First-principles data

HSE06 predicts that MgZn$_7$S$_8$ (space group I-42m, tetragonal) has a calculated energy gap of 3.50 eV.
AM05 gives K$_2$MgCoH$_6$ (space group P-3m1, trigonal) (pressurized to 10 GPa) a calculated energy gap of 0.00 eV.
r²SCAN+SOC gives AuZn$_5$Ga$_4$ (space group R-3m, rhombohedral) a calculated energy gap of 0.00 eV.
HSE06 gives Ba3Cu6SiGe2 (space group C2/m) (+0.75% biaxial strain in the (001) plane) a calculated energy gap of 0.00 eV.
B3LYP predicts that MgHg2ZnTe4 (space group Pmm2) (-1% uniaxial strain along [001]) has a calculated energy gap of 1.41 eV.
LDA gives Be3ZnTe3S (space group Ima2) a calculated energy gap of 1.41 eV.
GW (G0W0 from PBE) gives B2 CoGa (space group Pm-3m, cubic) (+3.6% uniaxial deformation along [001]) a calculated energy gap of 0.00 eV.
RS-DDH gives Cd$_2$Zn$_3$Se$_5$ (space group I-4m2, tetragonal) (biaxially strained by +1.2% in the (001) plane) a calculated energy gap of 1.89 eV.
Experiment gives NbTe2 (C2/m) a band gap of 0 eV (a metal, no gap). rVV10 predicts that 1T-niobium(IV) telluride has a calculated energy gap of 0.00 eV.
BEEF-vdW gives Hf$_2$Zr$_5$C$_3$N$_4$ (space group R3m, rhombohedral) a calculated energy gap of 0.00 eV.
OFR2 gives AlCu7 (space group P-6m2) a calculated energy gap of 0.00 eV.
MS-PBEl gives Sr$_3$HfSnO$_7$ (space group I4mm, tetragonal) a calculated energy gap of 3.52 eV.
r²SCAN+SOC gives PtPd$_2$Zn$_6$ (space group C2/m, monoclinic) a calculated energy gap of 0.00 eV.
revTPSS gives MgTi$_2$O$_4$ (space group Cmcm, orthorhombic) (biaxially strained by +3% in the (001) plane) a calculated energy gap of 0.00 eV.
HSE06 predicts that moly disulfide (MoS$_2$) (space group Pa-3, cubic) (pressurized to 2 GPa) has a calculated energy gap of 0.00 eV.
HSE06 gives VHfS$_2$Se$_2$ (space group C2/m, monoclinic) a calculated energy gap of 0.00 eV.